Simulation summary

crystal & symmetry & functional & compression modulus [GPa] \\
\hline
ZrAuSb & Pnma & PET-OMat-S (machine-learned potential) & 93 \\